Calculations on Ta5W [No. 65] with rev-vdW-DF2 yield a density of electronic states g(E) within roughly 0.2 eV on either side of the Fermi level of 1.137 states/eV per atom.